Simulation summary

Within HSE06 on r²SCAN geometries, an In atom (bonded to 5 O; 3.91 Å from the defect) at an O vacancy (charge +2; the missing O was bonded to 1 Ga and 2 Zn; nearest metals Zn at 2.6 Å, Zn at 2.8 Å, Zn at 2.9 Å, Ga at 2.9 Å and Ga at 3.5 Å) in InGaZnO4 (amorphous) (remark: such values missed their lab check, which had only other elements; a learned potential made the glass; the sign means little, as η is near 1) is found to have a ¹¹⁵In nuclear quadrupole coupling constant (C_Q) of -267 MHz.